Within r2SCAN meta-GGA, GdBiTe3 in R3m is found to have a net magnetic moment μ of 0.00 μ_B/atom.
Within r2SCAN meta-GGA, TiFe2Zn in I4/mmm is found to have a net magnetic moment μ of 0.94 μ_B/atom.
Ba2AcBiO6 in I4/m was studied in HSE06 hybrid DFT, where its net magnetic moment μ equals 0.00 μ_B/atom.
Within r2SCAN+rVV10, RaBe2SeBr4 in P-421m is found to have a net magnetic moment μ of 0.00 μ_B/atom.